Calculated properties

Formula & Space group & System & Method & E$_{surf}$ [J/m²] \\
\hline
(110) beta-O$_{2}$Pt surface & - & 6.4 Å film & r2SCAN meta-GGA & 1.44 \\
(110) PtSbYb surface & F$\bar{4}$3m & 4.6 Å film & DFT (PBEsol) & 0.99 \\